Simulation summary

| crystal | system | method | remark | result |
|---|---|---|---|---|
| clean W(110) | reaction W(CO)6 → W(CO)5* + CO* at a full inhibitor layer of (dimethylamino)trimethylsilane (bound by SiMe3(NMe2) → SiC5H14N* + ½ H2; 2.0 per nm²), A = 1.48 nm², P = 10 Pa | transition-state theory on r²SCAN+rVV10 | not checked against measurements; a structure isn't fully relaxed; from a constrained structure, not a true saddle; the inhibitors move aside, over an unknown barrier; the top is only an upper limit; the top may be a constrained point on the way into the layer; with estimated vibrations | log10 of the pre-exponential factor for the reaction from the adsorbed state in s⁻¹ at 250 °C 9.1 |
| bare Cu(111) | reaction Ru(chd)(CO)3 → Ru(CO)3* + chd* (Ru(chd)(CO)3 = tricarbonyl(1,3-cyclohexadiene)ruthenium) at a full inhibitor layer of pyridine (bound by pyridine → C5H4N* + ½ H2; 4.7 per nm²), 1.48 nm² cell, gas at 10 Pa | transition-state theory on r²SCAN+rVV10 | not checked against measurements; a surface atom is drawn up, over an unknown barrier; from a constrained structure, not a true saddle; with estimated vibrations | log10 of the pre-exponential factor for the reaction from the adsorbed state in s⁻¹ at 250 °C 14.1; log10 of the forward rate constant from the adsorbed state (s⁻¹) at 250 °C -20.9 |
| clean TiN(100) surface | reaction [C4H9S]* + Ru(EtCp)(NC4H4) → EtCp* + [C4H9S]Ru(NC4H4) (Ru(EtCp)(NC4H4) = (ethylcyclopentadienyl)(pyrrolyl)ruthenium) at a full inhibitor layer of butanethiol (bound by BuSH → C4H9S* + ½ H2; 5.6 per nm²), less one molecule per cell,, A = 1.78 nm², P = 10 Pa | transition-state theory on r²SCAN+rVV10 | not checked against measurements; from a constrained structure, not a true saddle; its electronic state is in doubt; the reference layer relaxed to a lower form; with estimated vibrations | log10 of the pre-exponential factor for the reaction from the adsorbed state in s⁻¹ at 250 °C 13.1; log10 of the forward rate constant from the adsorbed state (s⁻¹) at 250 °C -30.4 |
| bare Ru(0001) | reaction Ru(tmm)(CO)3 → C7H5O3Ru* + H* (by C-H scission; Ru(tmm)(CO)3 = tricarbonyl(trimethylenemethane)ruthenium) at a full inhibitor layer of 1,2-ethanedithiol (bound by ethanedithiol → C2H5S2* + ½ H2; 3.2 per nm²), 1.57 nm² cell, gas at 10 Pa | transition-state theory on r²SCAN+rVV10 | not checked against measurements; with estimated vibrations | log10 of the pre-exponential factor for the reaction from the adsorbed state in s⁻¹ at 250 °C 12.5; log10 of the forward rate constant from the adsorbed state (s⁻¹) at 250 °C 2.3 |
| a-HfO2 slab with 6.7 surface OH per nm² | reaction HfCl4 → HfCl3* + Cl* at a full inhibitor layer of butyl(dimethylamino)dimethylsilane (bound by SiMe2(nBu)(NMe2) + H* → SiC6H15* + C2H7N; 2.5 per nm²), less one molecule per cell,, A = 1.19 nm², P = 10 Pa | transition-state theory on r²SCAN+rVV10 | not checked against measurements; an unconfirmed saddle; one patch of a glass that a learned potential made; with estimated vibrations | log10 of the pre-exponential factor for the reaction from the adsorbed state in s⁻¹ at 250 °C 12.1; log10 of the forward rate constant from the adsorbed state (s⁻¹) at 250 °C -2.6 |
| clean Mo(110) | reaction Ta(NtBu)(NMe2)3 → C10H26N4Ta* + H* (by C-H scission; Ta(NtBu)(NMe2)3 = (tert-butylimido)tris(dimethylamido)tantalum) at a full inhibitor layer of aniline (bound by aniline → C6H6N* + ½ H2; 2.6 per nm²), A = 1.54 nm², P = 10 Pa | transition-state theory on r²SCAN+rVV10 | not checked against measurements; an unconfirmed saddle; with estimated vibrations | log10 of the pre-exponential factor for the reaction from the adsorbed state in s⁻¹ at 250 °C 9.7; log10 of the forward rate constant from the adsorbed state (s⁻¹) at 250 °C -7.0 |